First-principles data

## loss of one H atom from adsorbed (CH3)3CNH2 to the Ru(0001) surface, leaving CH3C(CH2)(CH3)NH2* and H*, at a C2H5 precoverage of 4.9 per nm², simulation cell of 1.02 nm² in the surface plane
rev-vdW-DF2 results
remark: the layer has a lower arrangement that the search missed; the layer rearranges into a higher form than its reference, and a lower one may exist; the search may have missed a lower arrangement of the layer
breaking C-H bond distance at the TS: 1.54 Å
magnitude of the imaginary frequency at the transition state in the rigid-slab approximation: 998 cm-1
net adsorbate charge at the transition state from Bader analysis: -0.07 e
zero-point vibrational energy correction to the forward reaction barrier: -0.17 eV

## reaction Ir(cod)(Cp)* → Ir(cyclo[CCHCHCHCH])(cod)* + H* on Ir(211) precovered with 7.7 CO per nm², 1.82 nm² cell, cod: 1,5-cyclooctadiene
rev-vdW-DF2 results
remark: the saddle has no imaginary mode on a rigid slab; the barrier may be too low, as DFT didn't follow the whole path
breaking C-H bond distance at the TS: 1.23 Å
net adsorbate charge at the transition state from Bader analysis: 0.44 e
zero-point vibrational energy correction to the forward reaction barrier: -0.06 eV

## reaction NiCp(NO)* → Ni(cyclo[CCHCHCHCH])(NO)* + H* on Ni-terminated δ-Ni2Si(100) (axes b < a < c) precovered with 2.9 N(CH3)2 per nm², simulation cell of 1.05 nm² in the surface plane
rev-vdW-DF2 results
remark: the surface itself rearranges
breaking C-H bond distance at the TS: 1.83 Å
magnitude of the imaginary frequency at the transition state in the rigid-slab approximation: 708 cm-1
net adsorbate charge at the transition state from Bader analysis: -0.73 e
zero-point vibrational energy correction to the forward reaction barrier: -0.16 eV